[harmonic transition-state theory on rev-vdW-DF2] N2H4(ads) → 2 NH2(ads) on Ir(111) with 7.8 preadsorbed Cl atoms per nm², A = 1.03 nm² (remark: this method missed its lab check on clean surfaces' barriers; the layer rearranges into a higher form than its reference, and a lower one may exist; the search may have missed a lower arrangement of the layer; the saddle is mainly another motion than the bond's breaking): log10 of the rate constant of the forward reaction in s⁻¹ at 200 °C = 4.1, log10 of the rate constant of the forward reaction in s⁻¹ at 300 °C = 6.0, log10 of the rate constant of the forward reaction in s⁻¹ at 400 °C = 7.3, lg(k_rev/s⁻¹) at 300 °C, site-normalised, unit coverages = 8.8
[harmonic transition-state theory on RPBE//rev-vdW-DF2] the reaction CHCHCCHCHCHCCH* → CHCHCCHCHCHCC* + H* on Rh(100): log10 of the rate constant of the forward reaction in s⁻¹ at 200 °C = 4.8, log10 of the rate constant of the forward reaction in s⁻¹ at 300 °C = 6.3, log10 of the rate constant of the forward reaction in s⁻¹ at 400 °C = 7.3, lg(k_rev/s⁻¹) at 300 °C, site-normalised, unit coverages = 7.4
[harmonic transition-state theory on rev-vdW-DF2] dissociation of adsorbed MoO2Br2 into adsorbed MoO2Br and Br on Zn-precovered Mo(110) (14.3 Zn atoms per nm²), A = 1.12 nm² (remark: this method missed its lab check on clean surfaces' barriers; may be too fast, as any rise to the separated fragments isn't counted): log10 of the rate constant of the forward reaction in s⁻¹ at 200 °C = 12.4, log10 of the rate constant of the forward reaction in s⁻¹ at 300 °C = 12.4, log10 of the rate constant of the forward reaction in s⁻¹ at 400 °C = 12.5
[harmonic transition-state theory on r2SCAN+rVV10//rev-vdW-DF2] the reaction Ru(cymene)(tmm)* → Ru(tmm)* + cymene* on Ru(0001) precovered with 7.5 O per nm², 1.59 nm² cell, cymene: p-cymene, tmm: trimethylenemethane (remark: the same calculation in rev-vdW-DF2 missed its lab check on clean surfaces' barriers; the path may rise further; only an estimate, as no saddle converged; may be too fast, as any rise to the separated fragments isn't counted): log10 of the rate constant of the forward reaction in s⁻¹ at 200 °C = -3.8, log10 of the rate constant of the forward reaction in s⁻¹ at 300 °C = -1.0, log10 of the rate constant of the forward reaction in s⁻¹ at 400 °C = 1.0
[harmonic transition-state theory on r2SCAN+rVV10//rev-vdW-DF2] elementary step *SiClN(CH3)2 → *SiN(CH3)2 + *Cl on the Ni/Si-terminated (010) facet of NiSi in the cell setting with b < a < c (remark: the same calculation in rev-vdW-DF2 missed its lab check on barriers): log10 of the rate constant of the forward reaction in s⁻¹ at 200 °C = 4.5, log10 of the rate constant of the forward reaction in s⁻¹ at 300 °C = 6.0, log10 of the rate constant of the forward reaction in s⁻¹ at 400 °C = 7.0, lg(k_rev/s⁻¹) at 300 °C, site-normalised, unit coverages = 6.1
[harmonic transition-state theory on rev-vdW-DF2] the reaction Hf(MeCp)N* + H* → HfN* + MeCpH* on Hf/N-terminated HfN(100), MeCpH: 1-methylcyclopentadiene (remark: this method missed its lab check on barriers; close to its periodic image, so may depend on the cell's size; the path's real top is probably higher; only an estimate, as no saddle converged): log10(k_f/s⁻¹) at 200 °C, per site at unit coverages = -7.2, log10(k_f/s⁻¹) at 300 °C, per site at unit coverages = -3.8, log10(k_f/s⁻¹) at 400 °C, per site at unit coverages = -1.4, lg(k_rev/s⁻¹) at 300 °C, site-normalised, unit coverages = 8.5
[harmonic transition-state theory on RPBE//rev-vdW-DF2] the reaction CH2CH(CH)O* → CH2CHO* + CH* on Pt(111): log10 of the rate constant of the forward reaction in s⁻¹ at 200 °C = 8.0, log10 of the rate constant of the forward reaction in s⁻¹ at 300 °C = 9.0, log10 of the rate constant of the forward reaction in s⁻¹ at 400 °C = 9.7, lg(k_rev/s⁻¹) at 300 °C, site-normalised, unit coverages = -4.9
[harmonic transition-state theory on RPBE//rev-vdW-DF2] reaction Ru(C6H6)(chd)* → Ru(chd)* + C6H6* on Al-terminated RuAl(100) precovered with 16.1 H per nm², 1.61 nm² cell, chd: 1,3-cyclohexadiene (remark: DFT didn't follow the whole path; may be too fast, as any rise to the separated fragments isn't counted): log10 of the rate constant of the forward reaction in s⁻¹ at 200 °C = 0.2, log10 of the rate constant of the forward reaction in s⁻¹ at 300 °C = 2.5, log10 of the rate constant of the forward reaction in s⁻¹ at 400 °C = 4.1